optB86b-vdW run on NbNi2 in Cmcm, #63 finished: density of states within about 0.2 eV of the Fermi level = 0.745 states/eV per atom